Simulation summary

At the r²SCAN level, C on O's site with added F near the interface of amorphous Al2O3 on amorphous InGaZnO4 (1.2 Å into the amorphous InGaZnO4 from interface 1) (remark: one site in one model; one charge is only metastable; the glass itself may hold the carrier; a nearby site is lower; a lower state of another sort isn't counted; includes a wider rearrangement of the stack; an unsure charge correction; its depth differs with its charge; the same calculation in HSE06 missed its lab check) shows a (+5/+3) charge transition level above the VBM of amorphous InGaZnO<sub>4</sub> of 2.00 eV. According to HSE06, nitrogen substituting for oxygen near the interface of amorphous SiO<sub>2</sub> on amorphous InGaZnO<sub>4</sub>, model 2 (3.5 Å into the a-InGaZnO<sub>4</sub> from interface 1) (remark: one site in one model; a metastable level; the glass itself may hold the carrier; includes a wider rearrangement of the stack; an unsure charge correction; this method missed its lab check) has a (+3/+1) charge transition level above the VBM of amorphous InGaZnO<sub>4</sub> of 2.47 eV. At the HISS level, a Ga vacancy near the interface of amorphous HfO2 on amorphous InGaZnO4 (1.0 Å into the amorphous InGaZnO4 from interface 1) (remark: one site in one model; the glass itself may hold the carrier; the defect moves or rebonds away from this site; includes a wider rearrangement of the stack; the same calculation in HSE06 missed its lab check) shows a (-1/-3) charge transition level above the VBM of amorphous InGaZnO<sub>4</sub> of 3.48 eV.